{"formula": "Ba2Zn2GeSn", "sg": "No. 187", "case": "-1.5% uniaxial strain along [0001]", "xc": "r2SCAN", "average lateral strain [%]": 0.363}